First-principles data

Within PET-MAD, Reuss's bound at 300 K, on a structure that the potential relaxed and DFT didn't, rock-salt CaTe (Fm-3m) is found to have a bulk modulus of 39 GPa. As measured, it has a bulk modulus of 42 GPa (rock-salt).